crystal; method; remark; bulk static εr of the film material along the surface normal; clamped-ion bulk permittivity of the film material in the film thickness direction
Ta(110) covered by MgAl2O4(110); r²SCAN+rVV10; this method missed its lab check; 7.88; 2.94
P42/mnm MgF2(100) on P63/mmc Ti(10-10); r²SCAN+rVV10; this method missed its lab check; 5.29; 1.96
SrRuO3(010) covered by orthorhombic SrZrO3(010); r²SCAN+rVV10; this method missed its lab check; 36.0; 4.25
NiSi2(110) covered by LiTaO3(11-20); r²SCAN+rVV10; this method missed its lab check; 37.6; 4.67
P21/c HfO2(10-1) on Fm-3m Pt(100); r²SCAN+rVV10; this method missed its lab check; 16.1; 4.43
Nb(110) covered by LaOBr(001); r²SCAN+rVV10; this method missed its lab check; 11.1; 4.27
Ag(111) covered by rhombohedral Ga2O3(0001); r²SCAN+rVV10; this method missed its lab check; 17.9; 3.95
SrRuO3(101) covered by tetragonal ZrO2(001); r²SCAN+rVV10; this method missed its lab check; 18.1; 4.73
Rh(111) covered by tetragonal ZrO2(101); r²SCAN+rVV10; this method missed its lab check; 49.9; 5.11
Cu(110) covered by cubic HfO2(110) (distorted by relaxation); r²SCAN+rVV10; this method missed its lab check; 31.9; 4.93
FeCo(110) covered by PbZrO3(001) (distorted by relaxation); r²SCAN+rVV10; this method missed its lab check; 89.1; 5.72
TiAl(101) covered by Si2CN4(100); r²SCAN+rVV10; this method missed its lab check; 5.17; 2.85
Pca21 HfO2(100) on P42/mnm MoO2(001); r²SCAN+rVV10; this method missed its lab check; 18.5; 4.67
WSi2(001) covered by triclinic HfZrO4(001); r²SCAN+rVV10; this method missed its lab check; 15.5; 4.53
TiC(100) covered by AlGaN2(010); r²SCAN+rVV10; this method missed its lab check; 8.62; 4.74
Pt(100) covered by c-BN(110); r²SCAN+rVV10; this method missed its lab check; 6.94; 4.47
F-43m BN(110) on monolayer SnS2; r²SCAN+rVV10; this method missed its lab check; 6.94; 4.47
FeCo(110) covered by ferroelectric orthorhombic HfO2(110); r²SCAN+rVV10; this method missed its lab check; 20.6; 4.78
MoN(10-10) covered by MgO(100); r²SCAN+rVV10; this method missed its lab check; 9.38; 3.01
TiAl(101) covered by AlGaN2(100); r²SCAN+rVV10; this method missed its lab check; 8.63; 4.74
Fm-3m CaF2(111) on I41/amd Mo2N(101); r²SCAN+rVV10; this method missed its lab check; 7.05; 2.20
P-3m1 Ca(OH)2(0001) on Fm-3m Ni(111); r²SCAN+rVV10; this method missed its lab check; 4.34; 2.49
cubic TaN(100) covered by tetragonal ZrO2(001) (distorted by relaxation); r²SCAN+rVV10; this method missed its lab check; 18.1; 4.73
Cu(111) covered by MgO(100); r²SCAN+rVV10; this method missed its lab check; 9.38; 3.01